Simulation summary

Formula	Space group	Functional	Result
tetragonal Ti9N10	P-4	DFT-r2SCAN	volume per atom 9.9 Å³ per atom
rhombohedral ordered K1.5Na0.5Sn2O3	R3	DFT-HSE06	calculated direct gap E_g^dir 1.79 eV; calculated band-gap energy (incl. SOC) 1.70 eV; D_calc 4.14 g/cm^3; decomposition energy ΔE_d (compound minus competing phases) 43 meV per atom